DFT results

GaN, Ge–vacancy complex (GeGa–VGa), charge -1, spin 1/2, about Cs symmetry, nucleus: N with 3 Ga at 1.85 to 1.86 Å, 3.49 Å from the atom with the most spin, mean of 2 alike
functional: r2SCAN on HSE06 geometries
¹⁴N nuclear quadrupole coupling constant: -2.06 MHz
net spin within the atom's Voronoi cell: 0.050 electrons